ordered In<sub>0.8</sub>Ga<sub>0.2</sub>As (space group Imm2, no. 44) / GGA-PBEsol / formation energy: -0.21 eV per atom